Simulation summary

gas-phase dissociative ionization e⁻ + AsCl2(NHMe) → AsCl(NHMe)⁺ + Cl + 2 e⁻ / ωB97M-V//ωB97X-D3(BJ) (remark: not checked against measurements) / thermochemical threshold E_th(0 K) 10.39 eV
gas-phase ion-pair formation e⁻ + SiCp → Si⁺ + Cp⁻ + e⁻ / CCSD(T)//ωB97X-D3(BJ) (remark: not checked against measurements) / thermochemical threshold E_th(0 K) 9.30 eV
gas-phase ion-pair formation e⁻ + Co(CO)(NO)(NCMe) → Co(CO)(NCMe)⁺ + NO⁻ + e⁻, NCMe: acetonitrile / PBE0-D3(BJ)//ωB97X-D3(BJ) (remark: not checked against measurements) / thermochemical threshold E_th(0 K) 7.12 eV
ion-pair production in the gas phase (e + LuOCl → LuO⁺ + Cl⁻ + e) / ωB97M-V//ωB97X-D3(BJ) (remark: not checked against measurements) / thermochemical threshold E_th(0 K) 7.71 eV
the gas-phase dissociative electron attachment e⁻ + LaI3 → LaI2 + I⁻ / PBE0-D3(BJ)//ωB97X-D3(BJ) (remark: not checked against measurements) / thermochemical threshold E_th(0 K) 0.90 eV
production of OH⁻ plus SiO(OH) by dissociative attachment of a free electron to vapor-phase SiO(OH)₂ / ωB97M-V//ωB97X-D3(BJ) (remark: not checked against measurements) / thermochemical threshold E_th(0 K) 3.70 eV
gas-phase electron–SnHI collision process yielding the SnH⁺ fragment ion, a neutral I atom and 2 free electrons / CCSD(T)//ωB97X-D3(BJ) (remark: not checked against measurements) / thermochemical threshold E_th(0 K) 9.93 eV
the gas-phase ion-pair formation e⁻ + Sn(O)Me → SnMe⁺ + O⁻ + e⁻ / ωB97M-V//ωB97X-D3(BJ) (remark: not checked against measurements) / thermochemical threshold E_th(0 K) 8.86 eV
gas-phase dissociative ionization e⁻ + TiPhCl3 → TiPhCl2 + Cl⁺ + 2 e⁻ / PBE0-D3(BJ)//ωB97X-D3(BJ) (remark: not checked against measurements) / thermochemical threshold E_th(0 K) 17.09 eV
gas-phase dissociative ionization e⁻ + ZnMe(OH) → ZnMe⁺ + OH + 2 e⁻ / ωB97M-V//ωB97X-D3(BJ) (remark: not checked against measurements) / thermochemical threshold E_th(0 K) 11.62 eV
the gas-phase dissociative ionization e⁻ + CuCp(CO) → CuCp⁺ + CO + 2 e⁻ / PBE0-D3(BJ)//ωB97X-D3(BJ) (remark: not checked against measurements) / thermochemical threshold E_th(0 K) 9.52 eV
the gas-phase dissociative electron attachment e⁻ + WO2Et2 → W(O)Et2⁻ (rearranged) + O / PBE0-D3(BJ)//ωB97X-D3(BJ) (remark: not checked against measurements) / thermochemical threshold E_th(0 K) 5.35 eV
electron-induced cleavage of a free Ir(SiH₃)(CO)₃ molecule into neutral Ir(SiH₃)(CO)₂, the CO⁺ fragment ion and 2 outgoing electrons / CCSD(T)//ωB97X-D3(BJ) (remark: not checked against measurements) / thermochemical threshold E_th(0 K) 15.60 eV
the gas-phase dissociative ionization e⁻ + InF2Br → InFBr + F⁺ + 2 e⁻ / CCSD(T)//ωB97X-D3(BJ) (remark: not checked against measurements) / thermochemical threshold E_th(0 K) 21.81 eV
ion-pair production in the gas phase (e + PbCl₂ → PbCl⁺ + Cl⁻ + e) / CCSD(T)//ωB97X-D3(BJ) (remark: not checked against measurements) / thermochemical threshold E_th(0 K) 7.25 eV
YF⁻ + F dissociation channel of electron attachment to an isolated YF₂ molecule / r2SCAN-D4//ωB97X-D3(BJ) (remark: not checked against measurements) / thermochemical threshold E_th(0 K) 6.02 eV
the gas-phase dissociative electron attachment e⁻ + GeCl2(NH3) → GeCl(NH3)⁻ (as loosely held pieces) + Cl / PBE0-D3(BJ)//ωB97X-D3(BJ) (remark: not checked against measurements) / thermochemical threshold E_th(0 K) 3.37 eV
gas-phase ion-pair formation e⁻ + InMe3(NH3) → InMe2(NH3)⁺ + CH3⁻ + e⁻ / PBE0-D3(BJ)//ωB97X-D3(BJ) (remark: not checked against measurements) / thermochemical threshold E_th(0 K) 7.81 eV
the gas-phase dissociative ionization e⁻ + OsMe2 → OsMe⁺ + CH3 + 2 e⁻ / PBE0-D3(BJ)//ωB97X-D3(BJ) (remark: not checked against measurements) / thermochemical threshold E_th(0 K) 10.42 eV
gas-phase dissociative electron attachment e⁻ + Mo(NtBu)2 → Mo(NtBu)⁻ + NtBu / ωB97M-V//ωB97X-D3(BJ) (remark: not checked against measurements; a ground state's spin is unsure) / thermochemical threshold E_th(0 K) 3.75 eV
appearance of P⁺ from gas-phase PH under electron impact (co-products: H + 2 e⁻) / r2SCAN-D4//ωB97X-D3(BJ) (remark: not checked against measurements) / thermochemical threshold E_th(0 K) 13.72 eV
gas-phase dissociative ionization e⁻ + Cu(hfac)(vtms) → Cu(vtms) + hfac⁺ (rearranged) + 2 e⁻, hfac: hexafluoroacetylacetonato, vtms: vinyltrimethylsilane / B2GP-PLYP-D3(BJ)//ωB97X-D3(BJ) (remark: not checked against measurements) / thermochemical threshold E_th(0 K) 15.48 eV
gas-phase dissociative electron attachment e⁻ + Me2C=CH2 → CH3C(CH2)2 + H⁻, parent molecule: isobutene / r2SCAN-D4//ωB97X-D3(BJ) (remark: not checked against measurements) / thermochemical threshold E_th(0 K) 2.82 eV
the gas-phase dissociative ionization e⁻ + NiCl2(C2H4) → NiCl(C2H4)⁺ + Cl + 2 e⁻ / r2SCAN-D4//ωB97X-D3(BJ) (remark: not checked against measurements) / thermochemical threshold E_th(0 K) 11.38 eV
gas-phase dissociative electron attachment e⁻ + TiCpBr3 → TiCpBr2 + Br⁻ / ωB97M-V//ωB97X-D3(BJ) (remark: not checked against measurements) / thermochemical threshold E_th(0 K) -0.60 eV
gas-phase dissociative ionization e⁻ + SnMe2(NMe2) → SnMe2⁺ + NMe2 + 2 e⁻ / ωB97M-V//ωB97X-D3(BJ) (remark: not checked against measurements) / thermochemical threshold E_th(0 K) 9.20 eV
the gas-phase dissociative electron attachment e⁻ + MoCl(PMe3)2 → Mo(PMe3)2 + Cl⁻ / r2SCAN-D4//ωB97X-D3(BJ) (remark: not checked against measurements) / thermochemical threshold E_th(0 K) 1.66 eV
gas-phase ion-pair formation e⁻ + SiCl2(SMe2) → SiCl(SMe2)⁺ + Cl⁻ + e⁻ / ωB97M-V//ωB97X-D3(BJ) (remark: not checked against measurements) / thermochemical threshold E_th(0 K) 6.85 eV
IrCl⁻ + H dissociation channel of electron attachment to an isolated IrHCl molecule / CCSD(T)//ωB97X-D3(BJ) (remark: not checked against measurements; a ground state's spin is unsure) / thermochemical threshold E_th(0 K) 0.93 eV
gas-phase electron–HfH₂ collision process yielding the HfH⁺ fragment ion, a neutral H atom and 2 free electrons / r2SCAN-D4//ωB97X-D3(BJ) (remark: not checked against measurements) / thermochemical threshold E_th(0 K) 9.76 eV
the gas-phase dissociative electron attachment e⁻ + YH2(OH) → YH2 + OH⁻ / CCSD(T)//ωB97X-D3(BJ) (remark: not checked against measurements) / thermochemical threshold E_th(0 K) 3.94 eV
gas-phase dissociative ionization e⁻ + AlMe3(PH3) → AlMe3⁺ + PH3 + 2 e⁻ / ωB97M-V//ωB97X-D3(BJ) (remark: not checked against measurements) / thermochemical threshold E_th(0 K) 9.26 eV